monoclinic HfO2 (P21/c), interstitial Ni, net spin 1 μB at charge -1 and 0 μB at charge -2 / r2SCAN (remark: one charge is never the lowest (negative U); one vibration describes it poorly; such values missed their lab check) / Huang–Rhys factor S for relaxation in charge state -1 from the geometry of charge state -2: 49 / ħΩ (charge -1, -1/-2 configuration coordinate): 30 meV / ħΩ (charge -2, -1/-2 configuration coordinate): 23 meV
amorphous SiO<sub>2</sub> surface with an OH density of 4.1 nm⁻², reaction O-H* + (O)2SiH(NMe2)* → (O)3SiH* + HNMe2 (later ligand exchange; following O-H* + SiH(NMe2)3 → O-SiH(NMe2)2* + HNMe2 and then O-H* + O-SiH(NMe2)2* → (O)2SiH(NMe2)* + HNMe2; the grafted Si is bonded to two O of the surface), 1.45 nm² simulation cell / ωB97M-V//r2SCAN+rVV10 (remark: r2SCAN+rVV10 missed its lab check on barriers; may be largely strain; one patch of a glass that a learned potential made; the path ends above the lowest product, and the step's own rise may be far lower) / effective energy barrier including the desorption step (largest climb from any state to any later state): 1.77 eV